Calculated properties

Nd2TiVO6 (P4/mnc) by r²SCAN -> atomic volume 12 Å³/atom
CdSrFr2At6 (No. 14) by r²SCAN+rVV10 -> magnetic moment per atom 0.0 Bohr magnetons per atom
BiNi2V (No. 194) by r²SCAN -> largest local moment 2.14 μB, volume magnetization μ0M 0.00 T, magnitude of the spin polarisation of the Fermi-level density of states 0.00 %, energy of the lowest non-ferromagnetic order relative to the ferromagnetic state -122 meV per magnetic atom
PbGeI3 (No. 164) by r²SCAN+rVV10 -> density ρ 5.62 g cm⁻³, formation energy with respect to competing phases 49 meV atom⁻¹, cohesive energy per atom 2.76 eV per atom, DOS at the Fermi level 0.04 per eV per atom
CuFeGaRhO5 (P3m1) by r²SCAN+U+rVV10 -> largest local moment 4.03 μB, energy of the lowest non-ferromagnetic order relative to the ferromagnetic state -10 meV per magnetic atom
Zr4Rb5F21 (001) surface (No. 4) by r²SCAN+rVV10 -> specific surface energy 0.3 J m-2
CdSn2As2 (R-3m) by r²SCAN+rVV10 -> magnetic moment per atom 0.0 Bohr magnetons per atom
SnS2 (11-28) surface (No. 194) by r²SCAN+rVV10 (remark: perhaps lowered by a distortion) -> specific surface energy 0.3 J m-2
MoMn2O6 (No. 12) by r²SCAN+U -> largest local moment 2.81 μB, volume magnetization μ0M 0.00 T, energy of the lowest non-ferromagnetic order relative to the ferromagnetic state -15 meV per magnetic atom
IrMnLa2N4 (No. 15) by r²SCAN -> E_f -1.0 eV per atom
RhLiS2 (No. 227) by r²SCANh -> E_f -1.0 eV per atom
Y4AgGa3 (P21/m) by r²SCAN -> atomic volume 24 Å³/atom
AlMn2Ge2 (No. 129) by r²SCAN -> atomic volume 15 Å³/atom
HfO(C2O4) (C2/c) by r²SCAN+rVV10 -> E_f -2.1 eV per atom
TaAg2SbO6 (No. 12) by r²SCAN+rVV10 -> E_f -1.7 eV per atom
Fe4TaP2 (No. 136) by r²SCAN -> density ρ 9.21 g cm⁻³, formation energy with respect to competing phases 102 meV atom⁻¹, cohesive energy per atom 5.13 eV per atom, DOS at the Fermi level 0.49 per eV per atom